Relaxed structures from a DFT study of these cases:
- bis(ethylbenzene)molybdenum adsorbed on TiN(111), with a full layer of O in the places of the next N, and H on one O in three
- the reaction Mo(PhEt)2 → MoC8H10(H)* + C8H10* (addition of the surface's O-H to its PhEt ligand and its Mo, with what it took from the surface in brackets, in which further bonds part too; Mo(PhEt)2 = bis(ethylbenzene)molybdenum) on TiN(111), with a full layer of O in the places of the next N, and H on one O in three
- the reaction Mo(PhEt)2 → Mo(PhEt)* + PhEt (Mo(PhEt)2 = bis(ethylbenzene)molybdenum) on TiN(111), with a full layer of O in the places of the next N, and H on one O in three

They can include metastable forms and reference structures, such as a clean host or a free molecule. Learned potentials proposed many of the starting structures, and made any amorphous part.

A slab (C8H17MoN63O42Ti84), relaxed in r2SCAN+rVV10 with the first 84 atoms held:
215
Lattice="13.6884 0 0 -6.8442 11.8545 0 0 0 32.5" pbc="T T F"
O 4.563 0 6
O 1.629 0.565 6
O 12.385 1.129 6
O 9.452 1.694 6
O 6.518 2.258 6
O 3.585 2.823 6
O 0.652 3.387 6
O -2.281 3.952 6
O 8.474 4.516 6
O 5.541 5.081 6
O 2.607 5.645 6
O -0.326 6.21 6
O -3.259 6.774 6
O 7.496 7.339 6
O 4.563 7.903 6
O 1.63 8.467 6
O -1.304 9.032 6
O -4.237 9.597 6
O 6.518 10.161 6
O 3.585 10.726 6
O 0.652 11.29 6
Ti 9.126 0 6.95
Ti 6.192 0.565 6.95
Ti 3.259 1.129 6.95
Ti 0.326 1.694 6.95
Ti 11.081 2.258 6.95
Ti 8.148 2.823 6.95
Ti 5.215 3.387 6.95
Ti 2.281 3.952 6.95
Ti -0.652 4.516 6.95
Ti 10.103 5.081 6.95
Ti 7.17 5.645 6.95
Ti 4.237 6.21 6.95
Ti 1.304 6.774 6.95
Ti -1.63 7.339 6.95
Ti -4.563 7.903 6.95
Ti 6.192 8.467 6.95
Ti 3.259 9.032 6.95
Ti 0.326 9.597 6.95
Ti -2.607 10.161 6.95
Ti -5.541 10.726 6.95
Ti 5.215 11.29 6.95
N 0 0 8.17
N 10.755 0.565 8.17
N 7.822 1.129 8.17
N 4.889 1.694 8.17
N 1.956 2.258 8.17
N -0.978 2.823 8.17
N 9.777 3.387 8.17
N 6.844 3.952 8.17
N 3.911 4.516 8.17
N 0.978 5.081 8.17
N -1.956 5.645 8.17
N 8.8 6.21 8.17
N 5.866 6.774 8.17
N 2.933 7.339 8.17
N 0 7.903 8.17
N -2.933 8.467 8.17
N 7.822 9.032 8.17
N 4.889 9.597 8.17
N 1.956 10.161 8.17
N -0.978 10.726 8.17
N -3.911 11.29 8.17
Ti 4.563 0 9.389
Ti 1.629 0.565 9.389
Ti 12.385 1.129 9.389
Ti 9.452 1.694 9.389
Ti 6.518 2.258 9.389
Ti 3.585 2.823 9.389
Ti 0.652 3.387 9.389
Ti -2.281 3.952 9.389
Ti 8.474 4.516 9.389
Ti 5.541 5.081 9.389
Ti 2.607 5.645 9.389
Ti -0.326 6.21 9.389
Ti -3.259 6.774 9.389
Ti 7.496 7.339 9.389
Ti 4.563 7.903 9.389
Ti 1.63 8.467 9.389
Ti -1.304 9.032 9.389
Ti -4.237 9.597 9.389
Ti 6.518 10.161 9.389
Ti 3.585 10.726 9.389
Ti 0.652 11.29 9.389
N 9.122 0.004 10.613
N 6.195 0.564 10.615
N 3.259 1.126 10.613
N 0.323 1.696 10.615
N 11.085 2.259 10.613
N 8.147 2.818 10.612
N 5.21 3.389 10.615
N 2.285 3.952 10.615
N -0.651 4.511 10.612
N 10.101 5.083 10.612
N 7.172 5.645 10.612
N 4.233 6.206 10.611
N 1.299 6.777 10.614
N -1.624 7.339 10.611
N 9.125 7.899 10.613
N 6.187 8.47 10.611
N 3.264 9.034 10.614
N 0.326 9.593 10.612
N -2.611 10.165 10.611
N -5.538 10.728 10.611
N 5.213 11.287 10.612
Ti 10.755 0.566 11.834
Ti 4.888 1.693 11.837
Ti 1.956 2.256 11.836
Ti 9.777 3.386 11.834
Ti 6.842 3.949 11.836
Ti 0.979 5.077 11.832
Ti -1.951 5.637 11.824
Ti 8.797 6.199 11.844
Ti 5.858 6.768 11.824
Ti 2.929 7.338 11.833
Ti -2.926 8.468 11.825
Ti 7.814 9.036 11.824
Ti 1.957 10.164 11.832
Ti -0.981 10.718 11.842
Ti 6.843 11.848 11.842
Ti 7.821 1.131 11.851
Ti -0.977 2.826 11.855
Ti 3.909 4.522 11.857
Ti -0.004 7.907 11.863
Ti 4.894 9.598 11.859
Ti -3.911 11.293 11.85
N 7.501 7.328 13.05
N 4.549 0.001 13.069
N 1.641 0.563 13.069
N 12.386 1.142 13.069
N 9.44 1.69 13.069
N 6.527 2.25 13.07
N 3.586 2.831 13.073
N 0.638 3.387 13.072
N -2.273 3.944 13.068
N 8.476 4.528 13.065
N 5.529 5.076 13.068
N 2.618 5.639 13.071
N -0.328 6.225 13.071
N -3.267 6.766 13.051
N 4.57 7.916 13.069
N 1.62 8.465 13.067
N -1.296 9.023 13.069
N -4.235 9.607 13.051
N 6.505 10.157 13.069
N 3.594 10.72 13.069
N 0.655 11.303 13.068
Ti 5.278 3.339 14.25
Ti 2.201 3.93 14.249
Ti 10.165 5.027 14.242
Ti 7.089 5.618 14.241
Ti 1.374 6.721 14.25
Ti -1.709 7.328 14.246
Ti -4.55 7.969 14.211
Ti 6.26 8.428 14.242
Ti 3.176 9.01 14.249
Ti 0.343 9.674 14.245
Ti -2.536 10.127 14.227
Ti -5.621 10.724 14.223
Ti 6.118 0.539 14.252
Ti 3.274 1.211 14.271
Ti 0.383 1.643 14.252
Ti 11.003 2.235 14.251
Ti 8.163 2.905 14.25
Ti -0.645 4.61 14.256
Ti 4.264 6.296 14.254
Ti 5.227 11.373 14.252
Ti 2.343 11.803 14.252
O -0.002 0.002 15.273
O 10.754 0.568 15.272
O 4.891 1.695 15.273
O 1.954 2.261 15.273
O 9.775 3.394 15.273
O 6.849 3.957 15.273
O 0.975 5.084 15.272
O -1.965 5.651 15.273
O 5.878 6.778 15.271
O 2.937 7.343 15.272
O 7.815 9.034 15.347
O 1.955 10.164 15.274
O -0.977 10.726 15.273
O 7.823 1.131 15.383
O -0.979 2.828 15.383
O 3.911 4.52 15.381
O 8.801 6.222 15.41
O 0.006 7.899 15.368
O -2.931 8.463 15.36
O 4.886 9.595 15.378
O -3.913 11.283 15.365
H 7.825 1.131 16.346
H -0.976 2.824 16.345
H 3.908 4.516 16.344
H 0.019 7.924 16.331
H 4.878 9.588 16.341
H -3.953 11.125 16.321
H 8.776 6.079 16.375
Mo -4.486 8.389 16.852
H -0.807 9.549 17.416
H -1.468 7.082 17.732
H -5.217 10.917 18.248
H 0.418 8.613 18.295
C -0.611 8.983 18.331
H -2.767 10.367 18.255
C -3.49 9.572 18.39
C -4.893 9.89 18.374
C -1.591 7.833 18.525
H 6.778 9.079 18.452
C -4.026 7.196 18.636
C 8.255 7.504 18.625
C -3.049 8.227 18.579
C 7.832 8.854 18.554
H 9.985 6.162 18.685
H 7.527 6.704 18.659
H -0.659 9.686 19.165
H -1.348 7.313 19.459

A slab (C8H17MoN63O42Ti84), relaxed in r2SCAN+rVV10 with the first 84 atoms held:
215
Lattice="13.6884 0 0 -6.8442 11.8545 0 0 0 32.5" pbc="T T F"
O 4.563 0 6
O 1.63 0.564 6
O 12.385 1.129 6
O 9.452 1.694 6
O 6.518 2.258 6
O 3.585 2.822 6
O 0.652 3.387 6
O -2.281 3.952 6
O 8.474 4.516 6
O 5.541 5.08 6
O 2.607 5.645 6
O -0.326 6.21 6
O -3.259 6.774 6
O 7.496 7.338 6
O 4.563 7.903 6
O 1.63 8.468 6
O -1.304 9.032 6
O -4.237 9.596 6
O 6.518 10.161 6
O 3.585 10.726 6
O 0.652 11.29 6
Ti 9.126 0 6.95
Ti 6.192 0.564 6.95
Ti 3.259 1.129 6.95
Ti 0.326 1.694 6.95
Ti 11.081 2.258 6.95
Ti 8.148 2.822 6.95
Ti 5.215 3.387 6.95
Ti 2.281 3.952 6.95
Ti -0.652 4.516 6.95
Ti 10.103 5.08 6.95
Ti 7.17 5.645 6.95
Ti 4.237 6.21 6.95
Ti 1.304 6.774 6.95
Ti -1.63 7.338 6.95
Ti -4.563 7.903 6.95
Ti 6.192 8.468 6.95
Ti 3.259 9.032 6.95
Ti 0.326 9.596 6.95
Ti -2.607 10.161 6.95
Ti -5.541 10.726 6.95
Ti 5.215 11.29 6.95
N 0 0 8.169
N 10.755 0.564 8.169
N 7.822 1.129 8.169
N 4.889 1.694 8.169
N 1.956 2.258 8.169
N -0.978 2.822 8.169
N 9.778 3.387 8.169
N 6.844 3.952 8.169
N 3.911 4.516 8.169
N 0.978 5.08 8.169
N -1.956 5.645 8.169
N 8.8 6.21 8.169
N 5.866 6.774 8.169
N 2.933 7.338 8.169
N 0 7.903 8.169
N -2.933 8.468 8.169
N 7.822 9.032 8.169
N 4.889 9.596 8.169
N 1.956 10.161 8.169
N -0.978 10.726 8.169
N -3.911 11.29 8.169
Ti 4.563 0 9.389
Ti 1.63 0.564 9.389
Ti 12.385 1.129 9.389
Ti 9.452 1.694 9.389
Ti 6.518 2.258 9.389
Ti 3.585 2.822 9.389
Ti 0.652 3.387 9.389
Ti -2.281 3.952 9.389
Ti 8.474 4.516 9.389
Ti 5.541 5.08 9.389
Ti 2.607 5.645 9.389
Ti -0.326 6.21 9.389
Ti -3.259 6.774 9.389
Ti 7.496 7.338 9.389
Ti 4.563 7.903 9.389
Ti 1.63 8.468 9.389
Ti -1.304 9.032 9.389
Ti -4.237 9.596 9.389
Ti 6.518 10.161 9.389
Ti 3.585 10.726 9.389
Ti 0.652 11.29 9.389
N 9.123 0.004 10.613
N 6.196 0.565 10.614
N 3.259 1.127 10.613
N 0.323 1.696 10.615
N 11.086 2.26 10.613
N 8.146 2.818 10.612
N 5.21 3.389 10.615
N 2.285 3.952 10.615
N -0.651 4.511 10.612
N 10.101 5.082 10.611
N 7.172 5.645 10.611
N 4.233 6.206 10.611
N 1.3 6.777 10.614
N -1.623 7.339 10.611
N 9.125 7.899 10.612
N 6.186 8.47 10.611
N 3.264 9.034 10.614
N 0.326 9.593 10.612
N -2.61 10.165 10.61
N -5.538 10.728 10.61
N 5.213 11.287 10.612
Ti 10.755 0.566 11.834
Ti 4.888 1.693 11.838
Ti 1.957 2.256 11.837
Ti 9.777 3.387 11.834
Ti 6.843 3.949 11.836
Ti 0.979 5.077 11.834
Ti -1.952 5.639 11.826
Ti 8.797 6.2 11.844
Ti 5.859 6.769 11.826
Ti 2.93 7.338 11.834
Ti -2.925 8.469 11.822
Ti 7.813 9.036 11.823
Ti 1.957 10.163 11.832
Ti -0.98 10.719 11.84
Ti -3.91 11.297 11.846
Ti 6.844 11.848 11.843
Ti 7.821 1.131 11.852
Ti -0.977 2.826 11.855
Ti 3.91 4.523 11.857
Ti -0.003 7.907 11.862
Ti 4.894 9.599 11.859
N -3.268 6.766 13.05
N 7.501 7.329 13.05
N -4.236 9.605 13.046
N 4.549 0.001 13.068
N 1.642 0.561 13.07
N 12.386 1.142 13.069
N 9.44 1.691 13.069
N 6.527 2.251 13.07
N 3.586 2.83 13.074
N 0.638 3.386 13.073
N -2.273 3.945 13.068
N 8.476 4.528 13.065
N 5.529 5.076 13.068
N 2.618 5.64 13.072
N -0.326 6.224 13.071
N 4.569 7.916 13.07
N 1.62 8.465 13.069
N -1.295 9.023 13.067
N 6.506 10.157 13.07
N 3.594 10.72 13.069
N 0.655 11.303 13.068
Ti 2.202 3.93 14.249
Ti 10.166 5.026 14.24
Ti 7.088 5.618 14.239
Ti -1.706 7.327 14.242
Ti -4.55 7.964 14.209
Ti 6.26 8.428 14.243
Ti 0.342 9.677 14.247
Ti -2.54 10.127 14.222
Ti -5.619 10.72 14.227
Ti 6.118 0.539 14.252
Ti 3.273 1.208 14.273
Ti 0.384 1.644 14.252
Ti 11.003 2.236 14.251
Ti 8.163 2.905 14.251
Ti 5.278 3.338 14.251
Ti -0.644 4.61 14.257
Ti 4.263 6.297 14.255
Ti 1.373 6.722 14.252
Ti 3.178 9.01 14.25
Ti 5.228 11.373 14.253
Ti 2.343 11.804 14.251
O -0.001 0.001 15.272
O 10.755 0.568 15.272
O 4.891 1.695 15.273
O 1.954 2.261 15.273
O 9.775 3.395 15.273
O 6.85 3.957 15.274
O 0.975 5.084 15.272
O -1.965 5.653 15.271
O 5.879 6.778 15.27
O 2.938 7.343 15.273
O -2.937 8.473 15.344
O 7.829 9.037 15.339
O 1.955 10.164 15.273
O -0.978 10.726 15.271
O 7.823 1.131 15.384
O -0.979 2.828 15.383
O 3.912 4.52 15.382
O 8.799 6.221 15.427
O 0.002 7.904 15.373
O 4.889 9.596 15.381
O -3.913 11.273 15.366
H 7.824 1.13 16.346
H -0.975 2.822 16.346
H 3.908 4.516 16.345
H -0.023 7.921 16.336
H 4.885 9.588 16.343
H -3.922 11.088 16.319
H 8.752 6.014 16.381
Mo -4.482 8.285 16.844
H -1.317 9.478 17.492
H -1.094 7.804 18.034
C -1.523 8.776 18.309
H -5.946 10.417 18.258
H -3.447 10.734 18.278
C -5.299 9.562 18.413
C -3.876 9.74 18.354
C -3.007 8.599 18.451
H -2.927 6.435 18.613
C 8.691 7.136 18.633
C -3.572 7.305 18.612
H 6.756 8.122 18.553
C 7.827 8.268 18.601
H 8.27 6.139 18.699
H 0.21 9.393 19.467
C -0.867 9.275 19.597
H -1.279 10.243 19.888
H -1.04 8.579 20.419

A slab (C16H27MoN63O42Ti84), relaxed in r2SCAN+rVV10 with the first 84 atoms held:
233
Lattice="13.6884 0 0 -6.8442 11.8545 0 0 0 32.5" pbc="T T F"
O 4.563 0 6
O 1.629 0.565 6
O 12.385 1.129 6
O 9.452 1.694 6
O 6.518 2.258 6
O 3.585 2.823 6
O 0.652 3.387 6
O -2.281 3.952 6
O 8.474 4.516 6
O 5.541 5.081 6
O 2.607 5.645 6
O -0.326 6.21 6
O -3.259 6.774 6
O 7.496 7.339 6
O 4.563 7.903 6
O 1.63 8.467 6
O -1.304 9.032 6
O -4.237 9.597 6
O 6.518 10.161 6
O 3.585 10.726 6
O 0.652 11.29 6
Ti 9.126 0 6.95
Ti 6.192 0.565 6.95
Ti 3.259 1.129 6.95
Ti 0.326 1.694 6.95
Ti 11.081 2.258 6.95
Ti 8.148 2.823 6.95
Ti 5.215 3.387 6.95
Ti 2.281 3.952 6.95
Ti -0.652 4.516 6.95
Ti 10.103 5.081 6.95
Ti 7.17 5.645 6.95
Ti 4.237 6.21 6.95
Ti 1.304 6.774 6.95
Ti -1.63 7.339 6.95
Ti -4.563 7.903 6.95
Ti 6.192 8.467 6.95
Ti 3.259 9.032 6.95
Ti 0.326 9.597 6.95
Ti -2.607 10.161 6.95
Ti -5.541 10.726 6.95
Ti 5.215 11.29 6.95
N 0 0 8.17
N 10.755 0.565 8.17
N 7.822 1.129 8.17
N 4.889 1.694 8.17
N 1.956 2.258 8.17
N -0.978 2.823 8.17
N 9.777 3.387 8.17
N 6.844 3.952 8.17
N 3.911 4.516 8.17
N 0.978 5.081 8.17
N -1.956 5.645 8.17
N 8.8 6.21 8.17
N 5.866 6.774 8.17
N 2.933 7.339 8.17
N 0 7.903 8.17
N -2.933 8.467 8.17
N 7.822 9.032 8.17
N 4.889 9.597 8.17
N 1.956 10.161 8.17
N -0.978 10.726 8.17
N -3.911 11.29 8.17
Ti 4.563 0 9.389
Ti 1.629 0.565 9.389
Ti 12.385 1.129 9.389
Ti 9.452 1.694 9.389
Ti 6.518 2.258 9.389
Ti 3.585 2.823 9.389
Ti 0.652 3.387 9.389
Ti -2.281 3.952 9.389
Ti 8.474 4.516 9.389
Ti 5.541 5.081 9.389
Ti 2.607 5.645 9.389
Ti -0.326 6.21 9.389
Ti -3.259 6.774 9.389
Ti 7.496 7.339 9.389
Ti 4.563 7.903 9.389
Ti 1.63 8.467 9.389
Ti -1.304 9.032 9.389
Ti -4.237 9.597 9.389
Ti 6.518 10.161 9.389
Ti 3.585 10.726 9.389
Ti 0.652 11.29 9.389
N 9.119 0.002 10.611
N 6.195 0.565 10.613
N 3.257 1.123 10.615
N 0.324 1.696 10.612
N 11.085 2.26 10.609
N 8.146 2.818 10.611
N 5.21 3.39 10.611
N 2.285 3.956 10.61
N -0.652 4.516 10.61
N 10.099 5.086 10.612
N 7.174 5.647 10.611
N 4.238 6.207 10.615
N 1.301 6.778 10.614
N -1.627 7.343 10.615
N 9.125 7.902 10.615
N 6.192 8.472 10.615
N 3.263 9.033 10.614
N 0.324 9.593 10.613
N -2.611 10.165 10.614
N -5.536 10.726 10.615
N 5.214 11.286 10.611
Ti 10.749 0.566 11.824
Ti 4.888 1.693 11.834
Ti 1.959 2.265 11.825
Ti -0.98 2.83 11.845
Ti 9.777 3.387 11.828
Ti 6.842 3.951 11.827
Ti 0.981 5.08 11.839
Ti -1.954 5.645 11.828
Ti 5.874 6.78 11.842
Ti 2.931 7.339 11.833
Ti -2.935 8.473 11.84
Ti 7.822 9.034 11.839
Ti 1.958 10.161 11.838
Ti -0.979 10.725 11.836
Ti -6.844 11.852 11.833
Ti 7.82 1.129 11.851
Ti 3.91 4.517 11.856
Ti 8.797 6.219 11.859
Ti -0.001 7.905 11.855
Ti 4.889 9.596 11.851
Ti -3.914 11.289 11.863
N 1.639 0.552 13.07
N 12.381 1.145 13.051
N 9.439 1.689 13.063
N 6.527 2.249 13.065
N 3.585 2.833 13.067
N 0.641 3.386 13.063
N -2.269 3.943 13.061
N 8.475 4.525 13.058
N 5.529 5.078 13.063
N 2.618 5.641 13.07
N -0.326 6.226 13.07
N -3.269 6.771 13.066
N 7.505 7.333 13.07
N 4.566 7.918 13.071
N 1.622 8.464 13.073
N -1.295 9.024 13.072
N -4.241 9.614 13.078
N 6.514 10.161 13.066
N 3.59 10.717 13.064
N 0.653 11.303 13.068
N -2.293 11.851 13.071
Ti 0.385 1.653 14.228
Ti 11.005 2.232 14.241
Ti 8.163 2.902 14.244
Ti 5.275 3.337 14.24
Ti 2.204 3.93 14.247
Ti -0.637 4.601 14.246
Ti 10.168 5.019 14.236
Ti 7.093 5.613 14.235
Ti -4.554 7.969 14.231
Ti 6.247 8.428 14.233
Ti 0.339 9.677 14.249
Ti 5.216 11.37 14.223
Ti 2.341 11.805 14.248
Ti 6.115 0.539 14.252
Ti 3.281 1.218 14.255
Ti 4.253 6.289 14.251
Ti 1.369 6.722 14.251
Ti -1.717 7.318 14.257
Ti 3.18 9.011 14.263
Ti -2.544 10.109 14.253
Ti -5.612 10.7 14.281
O 13.655 0.032 15.219
O 10.759 0.566 15.27
O 4.892 1.699 15.274
O 1.948 2.253 15.272
O 9.778 3.385 15.265
O 6.847 3.952 15.269
O 0.976 5.081 15.271
O -1.961 5.645 15.268
O 8.809 6.172 15.342
O 5.868 6.77 15.273
O 2.938 7.34 15.278
O -2.94 8.472 15.289
O 1.956 10.164 15.275
O -0.975 10.728 15.274
O 7.823 1.132 15.382
O -0.98 2.825 15.376
O 3.911 4.515 15.377
O -0.001 7.902 15.382
O 4.9 9.606 15.375
O -3.889 11.296 15.376
O 7.824 9.016 15.459
H 7.828 1.136 16.344
H -0.982 2.84 16.338
H 3.935 4.492 16.34
H 8.825 6.102 16.306
H 0.01 7.902 16.344
H 5.01 9.62 16.337
H -3.943 11.201 16.339
H 7.052 7.242 16.952
H 1.162 0.711 17.172
H -4.159 7.885 17.193
H 5.668 11.743 17.357
H 5.866 4.238 17.471
Mo 7.743 9.564 17.505
H 5.055 6.568 17.91
C 7.593 7.115 17.893
C -5.921 11.782 17.881
C 8.958 7.455 18.022
C 6.438 11.312 17.989
H 4.119 9.96 18.085
H 4.303 4.2 18.338
C 5.358 4.488 18.406
H -3.852 11.479 18.528
C -4.88 11.146 18.62
C 5.497 5.981 18.721
C 6.11 10.215 18.842
C 6.933 6.389 18.903
C 4.684 9.768 19.006
H 5.801 3.878 19.196
C -4.031 7.059 19.172
H 4.652 8.69 19.181
H -2.979 7.3 19.265
C -5.211 10.117 19.546
H 4.937 6.211 19.633
C 7.144 9.672 19.663
C 7.65 6.019 20.028
H 4.005 11.58 19.988
H -4.427 9.614 20.095
C 9.005 6.354 20.163
C 3.996 10.502 20.159
H 6.928 8.81 20.283
H 2.958 10.181 20.262
H 7.161 5.446 20.81
H 9.548 6.038 21.046
H 4.51 10.309 21.102
